Simulation summary

r²SCAN molecular dynamics run on single-layer WS2, one impact of a neutral 15 eV Ar atom, 0° incidence, targeted 0.1 Å from the highest atom, which is S, passing 0.10 Å from S level with the top and 1.73 Å from W 1.6 Å under the top, 0 K slab, z positive into the surface from the host's highest atom (remark: one trajectory, not a mean) finished: kinetic energy of the projectile (at 81.5 fs) = 3.01 eV, kinetic energy of the projectile (at 96.8 fs) = 4.46 eV, kinetic energy of the projectile (at 110.6 fs) = 4.64 eV
r²SCAN molecular dynamics run on Si(100)-(2×1), with one H on each dimer atom, one impact of a neutral 25 eV Kr atom, incident along the normal, aimed at a point 0.1 Å from the highest Si atom, on a line that passes 0.58 Å from H 1.4 Å above the top and 0.10 Å from Si at the top, slab at 0 K, depths below the host's highest atom, negative above it (remark: one trajectory, not a mean) finished: kinetic energy of the projectile (at 1.3 fs) = 25.00 eV, kinetic energy of the projectile (at 9.8 fs) = 24.88 eV, kinetic energy of the projectile (at 18.5 fs) = 24.05 eV, kinetic energy of the projectile (at 26.9 fs) = 21.96 eV, kinetic energy of the projectile (at 36.6 fs) = 19.08 eV, kinetic energy of the projectile (at 46.7 fs) = 11.03 eV
r²SCAN molecular dynamics run on W(110) without adsorbates, one impact of a neutral 50 eV Ar atom, target at 0 K, bombarded at 55° to the normal, line of incidence 1.28 and 1.59 Å from two W atoms in the top surface plane, depth zero at the highest host atom, negative on the vacuum side (remark: one trajectory, not a mean) finished: kinetic energy of the projectile (at 0.8 fs) = 50.02 eV, kinetic energy of the projectile (at 5 fs) = 50.00 eV, kinetic energy of the projectile (at 9.2 fs) = 49.97 eV, kinetic energy of the projectile (at 13.4 fs) = 49.85 eV, kinetic energy of the projectile (at 17.6 fs) = 49.54 eV, kinetic energy of the projectile (at 21.8 fs) = 48.97 eV
r²SCAN molecular dynamics run on clean amorphous Al2O3 surface, one impact of a neutral 15 eV Ar atom, 0° off-normal, 0 K slab, initial line of flight 0.79 Å from O (z = 0.6 Å) and 0.88 Å from Al (z = 1.2 Å), depth z positive into the slab from the outermost host atom (remark: the total energy wasn't well conserved; one trajectory, not a mean; a learned potential made the glass) finished: kinetic energy of the projectile (at 1.3 fs) = 15.02 eV, kinetic energy of the projectile (at 8.9 fs) = 14.88 eV, kinetic energy of the projectile (at 16.7 fs) = 13.51 eV, kinetic energy of the projectile (at 25.4 fs) = 7.85 eV, kinetic energy of the projectile (at 34.2 fs) = 2.23 eV, kinetic energy of the projectile (at 46.5 fs) = 0.77 eV